First-principles data

HSE06+D3(BJ) run on iodine bromide (IBr) in Cmcm finished: V/N = 36 Å3/atom